Relaxed structures from a DFT study of interstitial As at the Frank partial of interstitial type in Si (Fd-3m)

They can include metastable forms and reference structures, such as a clean host or a free molecule. Learned potentials proposed many of the starting structures, and made any amorphous part.

The defect in the dipole's cell (AsSi624, charge +1), relaxed in r2SCAN:
625
Lattice="20.0514 -20.3168 -0.0005 20.2121 20.3168 -0.0013 0 0 15.3992" pbc="T T T"
Si 25.355 -12.41 0.018
Si 18.652 -9.755 0.015
Si 14.122 -9.15 0
Si 20.9 -9.014 0.037
Si 14.139 -6.76 0.04
Si 25.54 6.871 -0.003
Si 18.801 9.019 0.039
Si 21.046 9.776 0.016
Si 14.337 12.385 0.017
Si 25.369 -10.07 0.055
Si 27.655 -9.553 0.099
Si 27.652 -7.178 0.11
Si 20.924 -6.664 0.077
Si 29.931 -6.65 0.096
Si 23.204 -5.986 0.098
Si 16.374 -5.893 0.065
Si 29.959 -4.286 0.108
Si 23.251 -3.61 0.14
Si 16.389 -3.515 0.117
Si 11.803 -2.804 0.118
Si 18.668 -2.738 0.127
Si 21.055 2.751 0.133
Si 27.908 2.836 0.137
Si 23.339 3.537 0.126
Si 16.46 3.599 0.14
Si 23.334 5.926 0.064
Si 16.502 5.974 0.099
Si 9.78 6.546 0.131
Si 18.779 6.668 0.078
Si 12.047 7.122 0.118
Si 12.045 9.499 0.098
Si 14.325 10.042 0.057
Si 25.541 -2.917 0.168
Si 18.722 -0.366 0.193
Si 21.001 0.376 0.195
Si 14.173 2.887 0.167
Si 9.759 4.153 0.176
Si 25.533 -0.494 0.288
Si 14.18 0.469 0.279
Si 11.917 -0.295 0.425
Si 27.794 0.246 0.469
Si 8.286 -1.331 1.467
Si 31.398 1.4 1.46
Si 5.997 -1.129 1.595
Si 33.677 1.162 1.592
Si 33.658 -1.099 1.685
Si 5.943 1.13 1.653
Si 3.833 1.958 1.738
Si 37.8 1.987 1.73
Si 22.066 18.354 1.733
Si 19.733 -19.142 1.751
Si 17.555 -15.989 1.833
Si 6.381 -4.75 1.839
Si 8.501 -3.623 1.839
Si 35.786 -1.944 1.764
Si 31.203 3.71 1.829
Si 33.321 4.819 1.83
Si 22.121 16.015 1.835
Si 19.915 19.165 1.753
Si 24.114 -16.062 1.869
Si 19.751 -15.203 1.853
Si 26.441 -13.262 1.944
Si 13.097 -13.171 1.858
Si 19.749 -12.874 1.896
Si 15.278 -12.211 1.881
Si 21.985 -12.155 1.918
Si 15.281 -9.855 1.921
Si 10.816 -9.534 1.884
Si 17.509 -9.01 1.943
Si 10.858 -7.163 1.881
Si 33.331 -4.751 1.886
Si 35.621 -4.25 1.869
Si 6.36 4.732 1.898
Si 26.694 6.192 1.92
Si 28.849 7.291 1.868
Si 22.196 9.043 1.944
Si 28.885 9.656 1.875
Si 24.418 9.916 1.92
Si 17.704 12.151 1.919
Si 24.427 12.269 1.885
Si 19.936 12.885 1.897
Si 13.252 13.239 1.941
Si 26.611 13.243 1.863
Si 19.929 15.216 1.854
Si 28.742 -10.464 2.029
Si 22.003 -9.823 1.959
Si 24.28 -9.213 1.983
Si 31.007 -7.538 2.032
Si 24.296 -6.856 2.018
Si 17.524 -6.649 1.986
Si 26.578 -6.261 2.041
Si 12.984 -6.014 1.968
Si 19.786 -5.883 2.005
Si 12.972 -3.583 2.033
Si 19.82 -3.518 2.047
Si 15.235 -2.732 2.049
Si 19.894 3.531 2.048
Si 26.705 3.795 1.967
Si 19.922 5.895 2.006
Si 13.114 6.192 2.046
Si 22.181 6.68 1.984
Si 15.393 6.818 2.021
Si 8.696 7.477 2.041
Si 15.414 9.18 1.984
Si 17.686 9.815 1.96
Si 10.962 10.408 2.028
Si 26.619 -3.869 2.072
Si 28.952 -3.403 2.07
Si 22.109 -2.797 2.066
Si 22.143 -0.411 2.128
Si 17.58 0.422 2.124
Si 17.605 2.797 2.067
Si 24.501 2.766 2.07
Si 10.795 3.148 2.136
Si 13.076 3.789 2.082
Si 15.312 -0.34 2.177
Si 24.418 0.343 2.18
Si 28.86 -1.065 2.341
Si 10.877 0.714 2.426
Si 8.819 -0.066 3.331
Si 30.765 0.13 3.279
As 28.607 1.522 3.303
Si 5.018 -1.917 3.541
Si 34.646 1.956 3.539
Si 32.479 -1.607 3.626
Si 2.86 -1.152 3.647
Si 36.799 1.18 3.647
Si 7.145 1.597 3.572
Si 20.747 -18.339 3.679
Si 36.814 -1.133 3.665
Si 2.832 1.159 3.662
Si 34.508 4.246 3.749
Si 18.905 18.354 3.682
Si 20.825 -15.999 3.774
Si 23.044 -15.267 3.797
Si 16.465 -15.219 3.764
Si 23.074 -12.955 3.841
Si 16.429 -12.899 3.807
Si 18.641 -12.102 3.825
Si 11.986 -10.144 3.815
Si 7.572 -7.674 3.795
Si 9.71 -6.519 3.801
Si 5.175 -4.204 3.755
Si 9.727 -4.133 3.787
Si 32.256 -3.905 3.816
Si 7.445 3.878 3.82
Si 30.098 4.482 3.776
Si 30.063 6.79 3.799
Si 32.194 7.838 3.791
Si 27.742 10.282 3.815
Si 21.049 12.117 3.825
Si 23.257 12.936 3.807
Si 16.612 12.953 3.841
Si 16.638 15.269 3.797
Si 23.218 15.255 3.765
Si 18.852 16.012 3.775
Si 25.356 -12.409 3.87
Si 25.37 -10.069 3.908
Si 18.642 -9.765 3.867
Si 14.144 -9.119 3.852
Si 20.888 -9.031 3.888
Si 14.148 -6.739 3.892
Si 20.905 -6.687 3.928
Si 23.178 -6.027 3.948
Si 16.382 -5.883 3.916
Si 23.332 5.93 3.915
Si 16.501 5.975 3.949
Si 18.779 6.668 3.928
Si 25.555 6.835 3.889
Si 18.801 9.02 3.888
Si 25.577 9.222 3.852
Si 21.047 9.776 3.867
Si 14.325 10.042 3.908
Si 14.337 12.386 3.869
Si 27.657 -9.553 3.952
Si 27.653 -7.176 3.968
Si 29.93 -6.638 3.989
Si 29.955 -4.267 4.035
Si 23.207 -3.667 3.986
Si 16.393 -3.508 3.967
Si 25.481 -3.009 4.01
Si 11.803 -2.805 3.97
Si 18.671 -2.735 3.977
Si 18.722 -0.364 4.042
Si 20.999 0.379 4.041
Si 21.045 2.752 3.978
Si 14.172 2.888 4.017
Si 23.319 3.547 3.966
Si 16.459 3.6 3.989
Si 27.922 3.584 4
Si 9.759 4.153 4.027
Si 9.78 6.546 3.982
Si 12.047 7.121 3.969
Si 12.045 9.498 3.951
Si 25.435 -0.62 4.131
Si 14.18 0.47 4.129
Si 27.746 -0.376 4.307
Si 11.917 -0.295 4.276
Si 8.285 -1.331 5.318
Si 31.374 1.39 5.315
Si 5.996 -1.129 5.444
Si 33.67 1.162 5.437
Si 33.7 -1.101 5.523
Si 5.943 1.131 5.503
Si 19.737 -19.142 5.6
Si 35.823 -1.945 5.589
Si 3.832 1.958 5.587
Si 37.804 1.988 5.581
Si 22.067 18.355 5.581
Si 19.916 19.165 5.6
Si 24.114 -16.062 5.72
Si 17.556 -15.988 5.684
Si 19.751 -15.202 5.703
Si 13.092 -13.178 5.718
Si 19.751 -12.872 5.747
Si 15.274 -12.215 5.739
Si 10.815 -9.538 5.744
Si 10.857 -7.166 5.74
Si 6.38 -4.749 5.69
Si 35.619 -4.247 5.718
Si 8.501 -3.623 5.689
Si 31.185 3.698 5.683
Si 6.36 4.732 5.749
Si 33.315 4.809 5.684
Si 28.846 7.281 5.748
Si 24.426 12.271 5.737
Si 19.936 12.886 5.747
Si 26.61 13.244 5.716
Si 19.93 15.217 5.703
Si 22.122 16.016 5.685
Si 26.441 -13.262 5.795
Si 21.986 -12.153 5.769
Si 15.279 -9.857 5.776
Si 22.005 -9.821 5.811
Si 24.282 -9.207 5.837
Si 17.507 -9.012 5.797
Si 17.522 -6.651 5.839
Si 12.984 -6.015 5.822
Si 33.328 -4.753 5.75
Si 22.181 6.68 5.838
Si 22.196 9.042 5.796
Si 15.414 9.18 5.835
Si 28.884 9.649 5.75
Si 17.687 9.815 5.81
Si 24.418 9.917 5.777
Si 17.704 12.151 5.768
Si 13.255 13.237 5.797
Si 28.743 -10.464 5.882
Si 31.012 -7.547 5.899
Si 24.299 -6.849 5.873
Si 26.583 -6.25 5.899
Si 19.784 -5.885 5.858
Si 26.612 -3.853 5.938
Si 12.972 -3.583 5.886
Si 19.818 -3.52 5.9
Si 22.107 -2.799 5.915
Si 15.235 -2.732 5.9
Si 17.604 2.797 5.917
Si 24.479 2.754 5.885
Si 19.892 3.531 5.899
Si 13.076 3.788 5.933
Si 19.922 5.895 5.856
Si 13.114 6.192 5.897
Si 26.696 6.156 5.854
Si 15.393 6.817 5.871
Si 8.696 7.477 5.892
Si 10.964 10.401 5.885
Si 28.916 -3.309 6.026
Si 22.137 -0.414 5.972
Si 15.312 -0.34 6.027
Si 24.411 0.34 6.025
Si 17.58 0.421 5.974
Si 10.795 3.148 5.986
Si 26.689 3.739 5.973
Si 10.876 0.713 6.277
Si 28.839 -0.928 6.366
Si 8.818 -0.066 7.181
Si 30.849 0.063 7.157
Si 5.016 -1.917 7.391
Si 7.145 1.597 7.422
Si 34.639 1.955 7.391
Si 20.746 -18.339 7.53
Si 32.522 -1.594 7.453
Si 2.859 -1.15 7.496
Si 36.815 -1.137 7.516
Si 2.832 1.16 7.513
Si 36.795 1.175 7.49
Si 18.906 18.354 7.527
Si 20.825 -15.999 7.624
Si 23.044 -15.266 7.647
Si 16.466 -15.218 7.614
Si 5.174 -4.203 7.606
Si 9.726 -4.13 7.639
Si 29.97 4.199 7.636
Si 34.508 4.245 7.603
Si 32.129 7.743 7.645
Si 16.638 15.269 7.647
Si 23.218 15.255 7.616
Si 18.852 16.013 7.623
Si 23.075 -12.955 7.692
Si 16.434 -12.896 7.659
Si 25.357 -12.407 7.721
Si 18.647 -12.095 7.676
Si 11.959 -10.21 7.667
Si 18.651 -9.756 7.718
Si 14.121 -9.151 7.704
Si 20.9 -9.014 7.739
Si 7.57 -7.667 7.651
Si 14.138 -6.761 7.743
Si 9.709 -6.516 7.655
Si 32.245 -3.89 7.667
Si 7.445 3.878 7.671
Si 29.992 6.592 7.652
Si 18.801 9.019 7.738
Si 25.57 9.239 7.718
Si 21.046 9.776 7.718
Si 27.737 10.292 7.676
Si 21.048 12.117 7.676
Si 14.339 12.384 7.722
Si 23.256 12.936 7.659
Si 16.613 12.954 7.689
Si 25.372 -10.067 7.76
Si 27.659 -9.548 7.805
Si 27.657 -7.171 7.823
Si 20.924 -6.664 7.779
Si 29.933 -6.631 7.847
Si 23.204 -5.984 7.799
Si 16.373 -5.894 7.768
Si 23.246 -3.608 7.839
Si 16.388 -3.516 7.818
Si 11.803 -2.805 7.821
Si 18.666 -2.739 7.828
Si 21.048 2.75 7.826
Si 27.918 2.833 7.812
Si 23.328 3.534 7.814
Si 16.459 3.599 7.84
Si 23.333 5.923 7.765
Si 16.502 5.974 7.799
Si 9.781 6.546 7.832
Si 18.779 6.668 7.778
Si 25.545 6.86 7.769
Si 12.048 7.119 7.821
Si 12.047 9.495 7.806
Si 14.326 10.041 7.759
Si 29.95 -4.255 7.91
Si 25.533 -2.909 7.866
Si 18.719 -0.367 7.891
Si 20.996 0.375 7.89
Si 14.173 2.886 7.866
Si 9.759 4.152 7.877
Si 25.525 -0.484 7.979
Si 14.181 0.469 7.979
Si 11.917 -0.295 8.126
Si 27.787 0.27 8.113
Si 8.281 -1.33 9.169
Si 31.377 1.352 9.156
Si 5.991 -1.127 9.296
Si 33.665 1.151 9.292
Si 19.729 -19.143 9.448
Si 35.833 -1.95 9.447
Si 33.727 -1.111 9.374
Si 5.943 1.132 9.352
Si 3.832 1.958 9.438
Si 37.794 1.987 9.43
Si 22.063 18.359 9.429
Si 17.555 -15.989 9.535
Si 6.378 -4.745 9.542
Si 8.499 -3.621 9.54
Si 31.187 3.654 9.532
Si 33.303 4.794 9.536
Si 22.118 16.021 9.532
Si 19.912 19.166 9.451
Si 24.114 -16.062 9.57
Si 19.751 -15.201 9.553
Si 26.443 -13.261 9.645
Si 13.082 -13.195 9.566
Si 19.754 -12.871 9.597
Si 15.265 -12.222 9.586
Si 21.989 -12.147 9.619
Si 15.275 -9.865 9.624
Si 10.811 -9.555 9.59
Si 17.505 -9.014 9.646
Si 10.857 -7.178 9.587
Si 33.331 -4.743 9.594
Si 35.623 -4.252 9.57
Si 6.36 4.732 9.599
Si 28.84 7.237 9.586
Si 22.195 9.039 9.646
Si 28.888 9.617 9.59
Si 24.411 9.925 9.635
Si 17.704 12.151 9.617
Si 24.421 12.277 9.593
Si 19.934 12.887 9.595
Si 13.255 13.245 9.645
Si 26.606 13.249 9.569
Si 19.928 15.218 9.552
Si 28.745 -10.462 9.732
Si 22.011 -9.813 9.661
Si 24.288 -9.193 9.685
Si 24.31 -6.831 9.721
Si 17.523 -6.653 9.688
Si 26.592 -6.221 9.746
Si 12.981 -6.022 9.671
Si 19.785 -5.883 9.707
Si 12.971 -3.588 9.735
Si 19.819 -3.52 9.749
Si 24.48 2.747 9.747
Si 19.894 3.528 9.749
Si 26.738 3.613 9.729
Si 19.922 5.893 9.707
Si 26.723 6.065 9.663
Si 13.116 6.187 9.746
Si 22.181 6.674 9.688
Si 15.394 6.816 9.721
Si 8.697 7.478 9.742
Si 15.415 9.179 9.685
Si 17.686 9.815 9.659
Si 10.965 10.405 9.736
Si 31.012 -7.54 9.752
Si 26.626 -3.812 9.782
Si 28.905 -3.178 9.833
Si 22.108 -2.793 9.767
Si 15.234 -2.735 9.75
Si 22.134 -0.415 9.823
Si 17.58 0.42 9.824
Si 17.605 2.795 9.767
Si 10.795 3.147 9.836
Si 13.077 3.785 9.782
Si 15.312 -0.342 9.877
Si 24.4 0.348 9.875
Si 28.814 -0.727 10.126
Si 10.877 0.713 10.126
Si 8.818 -0.064 11.03
Si 30.855 0.081 11.026
Si 5.008 -1.912 11.243
Si 34.637 1.945 11.243
Si 32.521 -1.586 11.29
Si 36.792 1.173 11.346
Si 7.144 1.597 11.272
Si 20.742 -18.339 11.378
Si 2.848 -1.151 11.351
Si 36.825 -1.139 11.37
Si 2.828 1.159 11.361
Si 18.911 18.355 11.385
Si 20.826 -15.999 11.474
Si 23.044 -15.265 11.496
Si 16.462 -15.221 11.465
Si 23.078 -12.953 11.54
Si 16.431 -12.899 11.506
Si 18.644 -12.096 11.525
Si 11.957 -10.217 11.514
Si 9.708 -6.523 11.5
Si 5.17 -4.197 11.455
Si 9.726 -4.135 11.487
Si 32.248 -3.88 11.512
Si 7.445 3.878 11.52
Si 29.964 4.181 11.479
Si 34.505 4.237 11.451
Si 29.988 6.575 11.498
Si 32.123 7.736 11.492
Si 25.58 9.201 11.548
Si 27.739 10.273 11.513
Si 21.045 12.118 11.525
Si 27.783 12.637 11.492
Si 23.248 12.95 11.506
Si 16.616 12.952 11.541
Si 16.643 15.266 11.496
Si 23.212 15.266 11.464
Si 18.854 16.013 11.474
Si 25.359 -12.402 11.569
Si 25.375 -10.06 11.607
Si 18.651 -9.756 11.566
Si 14.119 -9.155 11.551
Si 20.9 -9.012 11.588
Si 14.138 -6.764 11.591
Si 20.926 -6.661 11.627
Si 23.206 -5.978 11.648
Si 16.374 -5.895 11.616
Si 23.336 5.915 11.615
Si 16.501 5.973 11.649
Si 18.778 6.667 11.628
Si 25.567 6.803 11.586
Si 18.799 9.019 11.588
Si 12.049 9.487 11.649
Si 21.043 9.776 11.566
Si 14.327 10.042 11.607
Si 14.341 12.387 11.569
Si 27.661 -9.539 11.651
Si 27.658 -7.158 11.666
Si 29.924 -6.586 11.675
Si 29.94 -4.186 11.72
Si 23.25 -3.601 11.689
Si 16.389 -3.517 11.667
Si 25.537 -2.896 11.716
Si 11.802 -2.807 11.669
Si 18.668 -2.739 11.678
Si 18.721 -0.367 11.742
Si 20.999 0.375 11.744
Si 21.049 2.748 11.678
Si 27.898 2.835 11.673
Si 14.174 2.886 11.717
Si 23.326 3.532 11.669
Si 16.462 3.598 11.69
Si 9.759 4.151 11.726
Si 9.781 6.545 11.681
Si 12.049 7.113 11.667
Si 25.525 -0.47 11.83
Si 14.181 0.468 11.829
Si 11.917 -0.296 11.976
Si 27.78 0.302 11.975
Si 8.283 -1.33 13.015
Si 31.374 1.365 13.012
Si 5.994 -1.127 13.144
Si 33.662 1.152 13.148
Si 33.711 -1.111 13.225
Si 5.941 1.132 13.202
Si 19.732 -19.144 13.3
Si 35.821 -1.948 13.294
Si 3.83 1.957 13.287
Si 37.8 1.986 13.278
Si 22.057 18.358 13.292
Si 19.905 19.164 13.312
Si 24.113 -16.063 13.418
Si 17.557 -15.99 13.382
Si 19.752 -15.201 13.402
Si 13.083 -13.192 13.411
Si 19.754 -12.87 13.444
Si 15.267 -12.22 13.434
Si 10.811 -9.554 13.437
Si 10.857 -7.177 13.434
Si 6.378 -4.745 13.386
Si 33.333 -4.743 13.438
Si 35.624 -4.251 13.415
Si 8.499 -3.621 13.386
Si 31.188 3.665 13.381
Si 6.36 4.731 13.447
Si 33.305 4.798 13.384
Si 28.842 7.238 13.431
Si 28.888 9.617 13.434
Si 24.421 12.279 13.425
Si 19.935 12.887 13.447
Si 26.606 13.25 13.407
Si 19.929 15.218 13.404
Si 22.119 16.02 13.388
Si 26.442 -13.263 13.493
Si 21.989 -12.148 13.467
Si 15.276 -9.863 13.472
Si 22.011 -9.813 13.509
Si 24.288 -9.194 13.533
Si 17.505 -9.013 13.494
Si 17.523 -6.653 13.536
Si 12.981 -6.021 13.518
Si 26.723 6.071 13.515
Si 22.181 6.674 13.533
Si 22.195 9.04 13.492
Si 15.414 9.179 13.534
Si 17.686 9.815 13.511
Si 24.41 9.928 13.455
Si 17.704 12.151 13.47
Si 13.255 13.245 13.491
Si 28.743 -10.464 13.577
Si 31.013 -7.549 13.566
Si 24.31 -6.831 13.568
Si 26.592 -6.222 13.593
Si 19.786 -5.883 13.555
Si 26.632 -3.813 13.627
Si 12.971 -3.588 13.583
Si 19.821 -3.519 13.599
Si 22.111 -2.792 13.618
Si 15.234 -2.735 13.599
Si 24.484 2.749 13.603
Si 17.608 2.795 13.619
Si 19.898 3.529 13.601
Si 26.737 3.624 13.594
Si 13.076 3.787 13.633
Si 19.922 5.893 13.555
Si 13.115 6.189 13.597
Si 15.393 6.817 13.57
Si 8.696 7.477 13.589
Si 10.964 10.4 13.568
Si 28.912 -3.18 13.675
Si 22.14 -0.414 13.678
Si 15.312 -0.341 13.727
Si 24.409 0.348 13.734
Si 17.581 0.42 13.674
Si 10.795 3.147 13.685
Si 28.805 -0.73 13.977
Si 10.876 0.713 13.975
Si 8.818 -0.066 14.879
Si 30.842 0.103 14.879
Si 5.017 -1.917 15.092
Si 32.491 -1.587 15.14
Si 7.145 1.597 15.121
Si 34.647 1.953 15.087
Si 20.745 -18.34 15.229
Si 2.86 -1.151 15.2
Si 36.792 -1.138 15.229
Si 2.831 1.16 15.213
Si 36.796 1.175 15.194
Si 18.888 18.354 15.245
Si 20.825 -16 15.323
Si 23.043 -15.268 15.346
Si 16.468 -15.218 15.311
Si 7.569 -7.665 15.336
Si 9.708 -6.515 15.345
Si 5.174 -4.204 15.305
Si 9.725 -4.13 15.334
Si 29.969 4.199 15.328
Si 34.512 4.245 15.297
Si 29.995 6.592 15.346
Si 32.13 7.746 15.337
Si 27.737 10.295 15.349
Si 16.639 15.269 15.345
Si 23.218 15.254 15.315
Si 18.852 16.012 15.325
Si 23.074 -12.957 15.389
Si 16.436 -12.896 15.352
Si 18.647 -12.095 15.372
Si 11.96 -10.208 15.362
Si 32.252 -3.889 15.358
Si 7.445 3.878 15.37
Si 25.567 9.246 15.378
Si 21.049 12.117 15.374
Si 23.257 12.934 15.355
Si 16.612 12.954 15.392
